Computed values

Mg3CdTeS3 (R3m), -0.5% uniaxial strain along [11-20] by r²SCAN -> static ε_r 7.4
FrRbK2OI2 (I4mm) by PBEsol -> static ε_r 7.2
magnesium orthogermanate (Imma), at 16 gigapascals by r²SCAN -> static ε_r 7.3
Be4SiC3N8 (C2) by PBEsol -> static ε_r 7.9